Calculated properties

Calculations on the ligand transfer F* + SnCl4 → Cl* + SnFCl3, which hands Cl to a top Zn atom (originally bonded to 5 F) on (110) ZnF2 (1.65 nm² slab cell) with RPBE//r2SCAN+rVV10 (remark: r2SCAN+rVV10 missed its lab check on barriers; a higher saddle may lie on the way; the product has a lower form) yield an overall activation energy with desorption included, taken as the largest climb from any state to a later one of 0.68 eV.

Calculations on w-GaN:In with In at 16.7% of cation sites ((0001) layer, -1% biaxial strain, one quasi-random Ga40In8N48 structure, lowest polarization-inversion path found with no constraint on the path, 48 formula units) with GGA-PBEsol (remark: not checked against measurements) yield a polarization reversal barrier of 115.3 meV per formula unit.

Calculations on solid Mg(C6H8B)2 (C6H8B has SMILES CB1C=C[CH-]C=C1) (P21/c molecular crystal with 2 formula units in the primitive unit cell) with rev-vdW-DF2 (remark: this method missed its lab check on differences between like compounds; this functional's sublimation energies depend on the pseudopotentials) yield a sublimation energy excluding zero-point and thermal contributions of 99.3 kJ mol⁻¹, a molar enthalpy of sublimation at T = 298 K of 93.5 kJ mol⁻¹, a negative of the intermolecular contribution to the lattice energy (−U_inter) of 101.0 kJ mol⁻¹ and a conformational energy change from the in-crystal to the relaxed gas-phase geometry of -1.8 kJ mol⁻¹.

Calculations on Ir migration by the vacancy mechanism in HfN (space group Fm-3m) (on Hf's site, paired with a vacancy of Hf) with r²SCAN yield a Bader atomic charge of iridium in the transition-state configuration of -0.47 e, a magnetic moment of Ir at the transition state of 0 μ_B, a relaxation volume at the saddle point of 8.2 Å3, a shortest Ir–N separation in the transition-state geometry of 1.99 Å and a shortest Ir–Hf separation in the transition-state geometry of 2.55 Å.